DFT results

At the GGA-PBEsol level, ZrCdCu (P6̄m2) (remark: doubtful) shows a ρc (phonon-limited, 300 K) of 18.42 μΩ·cm.
According to LDA, tritin tetroxide (P2₁/c) (+2% strain along the [001] axis, no transverse cell relaxation) has a calculated minimum vertical band gap of 2.127 eV.